DFT-r2SCAN predicts that NiLa2As2 (I4/mmm, #139) (remark: without LO-TO splitting) has a highest Γ-point phonon frequency of 331 cm^-1.

DFT-HSE06 predicts that Mg2PtSrSi (I4mm, #107) (remark: doubtful: it includes the strain energy of another functional's geometry) has a formation energy from the elements of -0.64 eV per atom.

r2SCAN+D3(BJ) predicts that Re3S5Te (Cm, #8) has a crystal density of 8.288 g/cm³, a mean nearest-neighbour distance of 2.412 Å, an a-axis length of 5.559 Å, a b lattice parameter of 9.629 Å, a lattice parameter c of 6.561 Å and a cell angle beta (conventional cell) of 105.0 degrees.

DFT-PBEsol predicts that Ga3InP2Sb2 (P-4m2, #115) (-2% (001) biaxial strain) has a V/N of 24.9 A^3/atom.

OFR2 gives InNiPdTi (F-43m, #216) a formation energy from the elements of -0.46 eV per atom.

MVS gives Ni2CoFe (P4/mmm, #123) a net spin moment of 1.54 Bohr magnetons per atom.

DFT-PBEsol predicts that Hf2Ni2AlSb (I-42d) has a Hill-averaged shear modulus GH of 84.50 GPa, a VRH Young's modulus of 211.2 GPa, an elastic tensor component C11 of 264.9 GPa, an elastic tensor component C12 of 80.72 GPa, an elastic tensor component C13 of 78.85 GPa and an elastic tensor component C33 of 259.4 GPa.

DFT-r2SCAN predicts that RhCo3As4 (Pm, #6) has a V/N of 13.8 A^3/atom.

DFT-r2SCAN gives IrFeSi2 (P4/mmm, #123) a mean density of states in a window of roughly ±0.2 eV centred on EF of 0.406 states/eV per atom and a Fermi-surface average of vF of 5.430 10⁵ m/s.

DFT-r2SCAN gives post-perovskite magnesium metasilicate (+2% uniaxial deformation along [010]) a longest Si–neighbour distance in the first coordination sphere of 1.810 Å and a mean transverse normal strain of -0.217 %.

MACE-MPA-0 (machine-learned potential) predicts that NiCu5Pt2 (I4/mmm, #139) has a bulk elastic modulus of 159 GPa.

DFT-r2SCAN gives Ba2AgO2F (R-3m) an a-axis length of 4.185 Å, a lattice parameter c of 26.73 Å, a crystal density of 5.328 g/cm³ and a mean nearest-neighbour distance of 2.347 Å.